Simulation summary

- palladium magnesium boride (Pd6Mg2B) in Fm-3m: GGA-PBEsol ΔEf -0.61 eV/atom
- CaPd6Bi in Cmmm, Cmmm order: HSE06 (remark: doubtful: it includes the strain energy of another functional's geometry) ΔEf -0.57 eV/atom
- Sr-Au-Zn compound Sr2AuZn in P21/m: PET-OMat-S (machine-learned potential) ΔEf -0.52 eV/atom
- Mo-Pd compound MoPd2 in Immm: LDA (remark: doubtful: it includes the strain energy of another functional's geometry) ΔEf -0.14 eV/atom
- Pd-Ag-Ga compound PdAgGa2 in P4/mmm: GGA-PBEsol ΔEf -0.28 eV/atom
- Ti3S5Se in R3: r²SCAN+rVV10 ΔEf -1.54 eV/atom
- InHSe in P-1: HSE06+D3(BJ) (remark: doubtful: it includes the strain energy of another functional's geometry) ΔEf -0.36 eV/atom
- strontium calcium silver oxide (SrCaAg2O4) in C2/m: r²SCAN ΔEf -1.71 eV/atom
- Ru-Ni compound Ru3Ni in Imm2: RPA@r²SCAN ΔEf 0.13 eV/atom
- C6H12P2O8 in P-1: LDA (remark: doubtful: it includes the strain energy of another functional's geometry) ΔEf -0.78 eV/atom
- Hf-Rh-Cu compound HfRh2Cu in P4/mmm: r²SCAN ΔEf -0.71 eV/atom
- magnesium silver bismuth antimonide (Mg4Ag4Bi3Sb) in I4mm: PET-OMAD-S (machine-learned potential) ΔEf -0.16 eV/atom
- TiMoSi2C4 in P3m1: GGA-PBEsol ΔEf 0.05 eV/atom
- LiCoFeO3 in C2: r²SCAN ΔEf -1.64 eV/atom
- LaMnNP in P4/nmm, ferromagnetic configuration: r²SCAN (remark: doubtful) ΔEf -1.27 eV/atom
- SnCdSeTe in P21/m: LDA (remark: doubtful: it includes the strain energy of another functional's geometry) ΔEf -0.32 eV/atom
- Ta-Ti compound TaTi5 in P6/mmm: RPA@r²SCAN ΔEf 0.05 eV/atom
- C2As4O4Se3 in C2/c: SevenNet-0+D3(BJ) (machine-learned potential) ΔEf -0.22 eV/atom
- HgTl4P4Te in R3m: AM05 (remark: doubtful: it includes the strain energy of another functional's geometry) ΔEf 0.14 eV/atom
- lutetium gallium oxide (Lu3GaO) in Pm-3m: r²SCAN ΔEf -1.44 eV/atom
- Y4S3O4 in Amm2: HSE06 ΔEf -3.09 eV/atom
- magnesium tin sulfide (MgSnS3) in C2/c: r²SCAN ΔEf -0.90 eV/atom
- Ir-Ga-Sn compound Ir2Ga2Sn in P-3m1: PET-OMat-S (machine-learned potential) ΔEf -0.26 eV/atom
- lanthanum germanide (LaGe) in F-43m: r²SCAN ΔEf -0.13 eV/atom
- strontium bismuth iodide (Sr2BiI) in Imma: r²SCAN+D4+SOC (remark: doubtful: it includes the strain energy of another functional's geometry) ΔEf -1.52 eV/atom
- Y-Ag-Al compound YAgAl in C2/m: GGA-PBEsol ΔEf -0.45 eV/atom
- P2Se5 in C2/m: PET-OMat-S (machine-learned potential) (remark: doubtful: it includes the strain energy of another functional's geometry) ΔEf 0.03 eV/atom
- AgInSeTe in R3m: MACE-MPA-0 (machine-learned potential) ΔEf -0.31 eV/atom
- Cr-Ni-Sn compound CrNiSn in F-43m: GGA-PBEsol (remark: not the ground state) ΔEf 0.13 eV/atom
- Nb-W-Mo compound Nb3WMo3 in Fmm2: MACE-MPA-0 (machine-learned potential) ΔEf -0.04 eV/atom
- CaH2 in P42/mnm: OFR2 ΔEf -0.51 eV/atom; vs expt.: CaH2 (Pnma): formation enthalpy -44.5 kcal/mol (298 K)
- Ag-Pb-Bi compound Ag4PbBi in F-43m: TM ΔEf 0.02 eV/atom